- β-ZrF$_{4}$(100) with one added ZrF$_{4}$ unit, reaction ZrBr3* + F* → ZrFBr3(g) at the added Zr atom (originally bonded to 6 F), cell area 1.54 nm²: RPBE//r2SCAN+rVV10 (remark: not checked against measurements; a state may be metastable) etch product desorption energy -0.61 eV
- (001) facet of SnF$_{4}$, reaction SnBr3* + F* → Sn vacancy + SnFBr3(g) at a top Sn atom (originally bonded to 6 F), cell area 1.65 nm²: r2SCAN+rVV10 (remark: not checked against measurements; a state may be metastable) etch product desorption energy 2.40 eV
- AlF$_{3}$ (amorphous), reaction Al(NH3)* + 3 F* → Al vacancy + AlF3(NH3)(g) at a top Al atom (originally bonded to 5 F), cell area 1.39 nm²: RPBE//r2SCAN+rVV10 (remark: not checked against measurements; a state may be metastable; one site of one small amorphous model) etch product desorption energy 2.00 eV
- β-ZrF$_{4}$(100) with one added ZrF$_{4}$ unit, reaction Zr(CH3COO)2* + 2 F* → ZrF2(CH3COO)2(g) at the added Zr atom (originally bonded to 6 F), cell area 1.54 nm²: r2SCAN+rVV10 (remark: not checked against measurements) etch product desorption energy 3.17 eV
- fluorinated m-HfO$_{2}$($\bar{1}$11) with 18.3 F/nm², reaction Hf(tfac)2* + 2 F* → Hf vacancy + HfF2(tfac)2(g) (tfac = trifluoroacetylacetonate) at a top Hf atom (originally bonded to 6 F; already out on the surface, 6.3 Å from its lattice site), 1.31 nm² cell of a rebuilt version of the surface: RPBE//r2SCAN+rVV10 (remark: not checked against measurements; crowded by its periodic images; the surface has many rebuilt forms, and lower ones may exist; the surface is metastable, as it has a lower form) etch product desorption energy 0.31 eV
- bare bixbyite Y2O3(111), reaction Y(tfac)3* + 3 H* (on O) → Y vacancy holding 3 H + Y(tfac)3(g) (tfac = trifluoroacetylacetonate) at a top Y atom (originally bonded to 5 O), 1.94 nm² cell: r2SCAN+rVV10 (remark: not checked against measurements; a state may be metastable) etch product desorption energy 6.22 eV
- pristine Cu$_{2}$O(111) surface, reaction CuCl(py)* + H* (on O) → Cu vacancy holding 1 H + CuCl(py)(g) (py = pyridine) at a top Cu atom (originally bonded to 1 O), cell area 1.24 nm²: rev-vdW-DF2//r2SCAN+rVV10 (remark: not checked against measurements; its electronic state is in doubt) etch product desorption energy 2.45 eV
- SrF2(111), reaction Sr(OCH3)2* → Sr vacancy + Sr(OCH3)2(g) at a top Sr atom (originally bonded to 7 F), 1.29 nm² cell: ωB97M-V//r2SCAN+rVV10 (remark: not checked against measurements) etch product desorption energy 6.53 eV
- (110) facet of CuCl, reaction Cu(CH3)* → Cu vacancy + Cu(CH3)(g) at a top Cu atom (originally bonded to 3 Cl), cell area 1.60 nm²: RPBE//r2SCAN+rVV10 (remark: not checked against measurements; the whole slab distorted, so it may not be the real surface) etch product desorption energy 1.09 eV
- ($\bar{1}$11) facet of HfF$_{4}$, reaction HfCl* + 3 F* → Hf vacancy + HfF3Cl(g) at a top Hf atom (originally bonded to 6 F), cell area 1.78 nm²: RPBE//r2SCAN+rVV10 (remark: not checked against measurements) etch product desorption energy 1.07 eV
- bare β-Ga2O3(010), reaction GaCl3(CH3CN)2* + 3 H* (on O) → Ga vacancy holding 3 H + GaCl3(CH3CN)2(g) at a top Ga atom (originally bonded to 3 O), 1.37 nm² cell: HSE06-D3(BJ)//r2SCAN+rVV10 (remark: not checked against measurements; a state may be metastable; the surface is metastable, as it has a lower form) etch product desorption energy 3.52 eV
- Cl-terminated ($\bar{1}$11) surface of monoclinic HfO$_{2}$ with 9.2 Cl atoms per nm², reaction Hf(OH)4* → Hf vacancy + Hf(OH)4(g) at a top Hf atom (originally bonded to 4 O and 3 Cl), cell area 1.31 nm²: ωB97M-V//r2SCAN+rVV10 (remark: not checked against measurements; a state may be metastable; includes the strain of a crowded layer; may include a rearrangement of the surface) etch product desorption energy 4.49 eV
- GaF3(01-12) at its fivefold site, reaction Ga(dmae)2* + F* → Ga vacancy + GaF(dmae)2(g) (dmae = 2-dimethylaminoethoxide) at a top Ga atom (originally bonded to 5 F), 2.01 nm² cell: ωB97M-V//r2SCAN+rVV10 (remark: not checked against measurements; a state may be metastable) etch product desorption energy 5.84 eV